Simulation summary

r²SCAN predicts that CaNiCu4 in P-6m2 (remark: metallic, and in good metals electrons carry most of the heat) has an electronic thermal conductivity from the Wiedemann–Franz law at 300 K of 100 W/m-K, a B/G ratio of 2.19, a longitudinal speed of sound of 5.16 km s⁻¹, a sound velocity v$_{T}$ (shear mode) of 2.75 km s⁻¹, a mean sound velocity v$_{m}$ of 3.07 km s⁻¹, a Debye characteristic temperature of 376 K and a minimal lattice thermal conductivity (k$_{min}$) of 1.0 W/m-K.

r²SCAN predicts that Hg$_{3}$Zr in Pm$\bar{3}$m has an Im ε$_{inter}$ at ħω = 3 eV of 13 and an Im ε$_{inter}$ at ħω = 5 eV of 9.1.

r2SCAN+U predicts that CoNiO$_{12}$V$_{4}$ in P1 has a μ_Ni of 1.70 Bohr magnetons and a μ_Co of 2.59 Bohr magnetons.

r²SCAN gives As$_{2}$Ge$_{2}$O$_{7}$ in P$\bar{1}$ an average Bader charge of Ge of 2.51 e, an average Bader charge of As of 1.87 e and an average Bader charge of O of -1.25 e.